Computed values

amorphous InGaZnO4 with a low mass density of 5.24 g cm⁻³, O atom (bonded to 1 In, 1 Ga and 2 Zn at 1.90 to 2.33 Å), no defects, quench #2
functional: HSE06 on r2SCAN geometries
remark: such values missed their lab check; a learned potential made the glass
NQCC C_Q for ¹⁷O: 1.72 MHz